[r2SCAN+rVV10 with independent particles and HSE06's gap] Zn7Al2(Br2)2(OH)14Cl2F4 (P-1): polarization anisotropy of the absorption onset = 3.34 eV, independent-particle electronic dielectric constant = 3.43, theoretical maximum solar cell efficiency for a film 500 nm thick = 4.1 %
[r2SCAN+U with independent particles and r2SCAN+U's gap] Ta2V4O9 (Pbcn): polarization anisotropy of the absorption onset = 0.03 eV, independent-particle electronic dielectric constant = 6.18, α(589 nm) = 13.07 per μm, theoretical maximum solar cell efficiency for a film 50 nm thick = 19.3 %
[r2SCAN with independent particles and G0W0's gap] LiCa3Mg5P5S (P3m1), gap: G0W0, wavelength: 589, thickness: 500: polarization anisotropy of the absorption onset = 0.06 eV, α(589 nm) = 0.00 per μm, theoretical maximum solar cell efficiency for a film 500 nm thick = 0.3 %, independent-particle electronic dielectric constant = 5.90
[r2SCAN+U with independent particles and r2SCAN+U's gap] Fe6O7 (P21/c), gap: own, wavelength: 589, thickness: 30: polarization anisotropy of the absorption onset = 0.32 eV, α(589 nm) = 0.85 per μm, theoretical maximum solar cell efficiency for a film 30 nm thick = 7.6 %, independent-particle electronic dielectric constant = 6.14
[r2SCAN+U with independent particles and r2SCAN+U's gap] CuO (C2/c), gap: own, wavelength: 589, thickness: 30: polarization anisotropy of the absorption onset = 0.02 eV, α(589 nm) = 13.72 per μm, theoretical maximum solar cell efficiency for a film 30 nm thick = 13.7 %, independent-particle electronic dielectric constant = 7.52
[r2SCAN+U with independent particles and r2SCAN+U's gap] WMo2O6 (Pbcn): polarization anisotropy of the absorption onset = 0.07 eV, independent-particle electronic dielectric constant = 6.97, α(589 nm) = 8.00 per μm, theoretical maximum solar cell efficiency for a film 30 nm thick = 13.4 %
[r2SCAN+rVV10 with independent particles and HSE06's gap] Li2Sr4Ca7Si4S14 (P-3m1): polarization anisotropy of the absorption onset = 2.22 eV, independent-particle electronic dielectric constant = 5.30, theoretical maximum solar cell efficiency for a film 500 nm thick = 27.9 %, α(589 nm) = 1.58 per μm
[r2SCAN+rVV10 with independent particles and HSE06's gap] InTeI (P3m1): polarization anisotropy of the absorption onset = 0.63 eV, independent-particle electronic dielectric constant = 6.30, theoretical maximum solar cell efficiency for a film 500 nm thick = 22.0 %, α(589 nm) = 1.58 per μm
[r2SCAN+rVV10 with independent particles and HSE06's gap] KTaSeS (P63mc): polarization anisotropy of the absorption onset = 0.27 eV, independent-particle electronic dielectric constant = 10.06, theoretical maximum solar cell efficiency for a film 500 nm thick = 18.2 %, α(589 nm) = 28.29 per μm